Compound & Space group & Functional & Remark & Highest phonon wavenumber at q = 0 (without LO–TO splitting) [1/cm] \\
\hline
cubic NbOsSb & F$\bar{4}$3m, No. 216 & HSE12 & without LO-TO splitting & 208 \\
cubic TaTiWMo & F$\bar{4}$3m, No. 216 & PET-OMat-S (machine-learned potential) & without LO-TO splitting & 251 \\